Calculated properties

compound	symmetry	functional	formation energy [eV per atom]
HgBe4I10	I-4	r2SCAN	-0.6
BaC6F	P63/mmc	r2SCAN	-0.8